chalcopyrite zinc silicon phosphide by LAK -> density 3.32 g/cm³, energy above competing phases -147 meV/atom; vs lab value: density 3.39 g/cm³ (X-ray)
NiSbO(PO₄) (space group #14) by r²SCAN+U+rVV10 -> density 4.87 g/cm³, energy above competing phases 29 meV/atom
FeHf₂ZrN₅ (space group #55) by DFT-r2SCAN -> density 8.37 g/cm³, energy above competing phases 70 meV/atom, cohesive energy 6.63 eV/atom, states at Fermi level 0.18 per eV per atom
RuWO₄ (space group #113) by r²SCAN+rVV10 -> density 8.98 g/cm³, cohesive energy 6.22 eV/atom
Zn₂InCrS₅ (space group #156) by r²SCAN+rVV10 -> density 4.28 g/cm³, energy above competing phases 55 meV/atom, cohesive energy 3.70 eV/atom
BaSnRuO5 (space group P-6m2) by DFT-r2SCAN -> density 6.89 g/cm³, energy above competing phases 58 meV/atom, cohesive energy 5.15 eV/atom
Zn2ZrTiTe6 (space group Pm) by r²SCAN+rVV10 -> density 6.02 g/cm³, energy above competing phases 33 meV/atom, cohesive energy 3.68 eV/atom, states at Fermi level 0.17 per eV per atom
Ge₅C₂F₂ (space group #2) by r²SCAN+rVV10 -> density 4.21 g/cm³, cohesive energy 4.83 eV/atom, states at Fermi level 0.038 per eV per atom
Cu2BeO4 (space group Fd-3m) by r²SCAN+U -> density 5.46 g/cm³, energy above competing phases 159 meV/atom
YMnTe₃ (space group #62) by r²SCAN+rVV10 -> density 6.58 g/cm³, energy above competing phases 80 meV/atom, cohesive energy 4.06 eV/atom, states at Fermi level 0.24 per eV per atom
Co3F10 (space group P1) by r²SCAN+U -> density 3.90 g/cm³, energy above competing phases 43 meV/atom, states at Fermi level 0.14 per eV per atom
GeIrO₃ (space group #31) by DFT-r2SCAN -> density 9.88 g/cm³, energy above competing phases 259 meV/atom, cohesive energy 5.02 eV/atom, states at Fermi level 0.35 per eV per atom
Mo₆Co₅Si₇ (space group #12) by DFT-r2SCAN -> density 8.13 g/cm³, energy above competing phases 22 meV/atom, cohesive energy 5.42 eV/atom, states at Fermi level 0.58 per eV per atom
Cr₂Mo₂N₃ (space group #194) by DFT-r2SCAN -> density 7.84 g/cm³, cohesive energy 5.26 eV/atom, states at Fermi level 0.354 per eV per atom
MgSnO (space group C2/m) by r²SCAN+rVV10 -> density 5.67 g/cm³, energy above competing phases 76 meV/atom, cohesive energy 4.65 eV/atom, states at Fermi level 0.18 per eV per atom
In₂RuNbO₈ (space group #13) by DFT-r2SCAN -> density 6.42 g/cm³, cohesive energy 5.29 eV/atom
ZnBeSi₂N₄ (space group #82) by DFT-r2SCAN -> density 4.18 g/cm³, energy above competing phases 51 meV/atom, cohesive energy 5.35 eV/atom
CuHfF2 (space group P2/c) by DFT-r2SCAN -> density 8.96 g/cm³, energy above competing phases 126 meV/atom, cohesive energy 5.49 eV/atom, states at Fermi level 0.12 per eV per atom
Cd₂Sn₃S₄ (space group #166) by DFT-r2SCAN -> density 5.10 g/cm³, energy above competing phases 418 meV/atom, cohesive energy 2.80 eV/atom, states at Fermi level 0.34 per eV per atom
Ge₃SiTe₅ (space group #14) by DFT-r2SCAN -> density 5.03 g/cm³, energy above competing phases 12 meV/atom, cohesive energy 3.14 eV/atom
ScGe₃As₅ (space group #156) by r²SCAN+rVV10 -> density 5.14 g/cm³, energy above competing phases 41 meV/atom, cohesive energy 3.88 eV/atom, states at Fermi level 0.08 per eV per atom
Ag₃GaI₄ (space group #53) by r²SCAN+rVV10 -> density 5.49 g/cm³, cohesive energy 2.50 eV/atom
Ba₂Ge (space group #129) by DFT-r2SCAN -> density 4.79 g/cm³, energy above competing phases 68 meV/atom, cohesive energy 3.22 eV/atom, states at Fermi level 0.01 per eV per atom
Cr₂As (space group #129) by r²SCAN+rVV10 -> density 6.47 g/cm³, cohesive energy 3.71 eV/atom, states at Fermi level 0.499 per eV per atom; vs lab value: density 7.04 g/cm³